First-principles data

Al7BN8 (Cm), C on N's site, site 2a at 0.42 0 0.67 by r2SCAN with HSE06 band edges (remark: further charges may be stable) → emission bandwidth at 300 K for electron capture by a center of charge 0 0.62 eV